DFT results

Compound & Symmetry & Functional & Result & experimental value \\
\hline
Ti10NbW3N14 & P1 & r2SCAN meta-GGA & density 8.04 g/cm³; energy above competing phases 110 meV/atom; cohesive energy 6.63 eV/atom; states at Fermi level 0.37 per eV per atom & - \\
BeSO4 & I-4 & r2SCAN+rVV10 & bulk modulus 39 GPa & - \\
Li2Ru2Ge2B & I4/mmm & r2SCAN meta-GGA & energy of formation -0.26 eV per atom & - \\
VO & Pmmn & r2SCAN meta-GGA & bulk modulus 187 GPa & - \\
ScTi2Mn & Pmmn & r2SCAN meta-GGA & energy of formation -0.04 eV per atom & - \\
MgTe & P4_2/mnm & r2SCAN+rVV10 & density 3.63 g/cm³; energy above competing phases 38 meV/atom; cohesive energy 3.15 eV/atom & MgTe (phase not stated): cohesive energy 132 kcal/mol (four-coordinate structure); MgTe (wurtzite, P63mc): density 3.85 g/cm³ \\
Cs2HgSn & Cmcm & r2SCAN meta-GGA & volume 46.7 Å³ per atom & - \\
Li4Pt9H27 & P4/mmm & r2SCAN meta-GGA & volume 9.1 Å³ per atom & - \\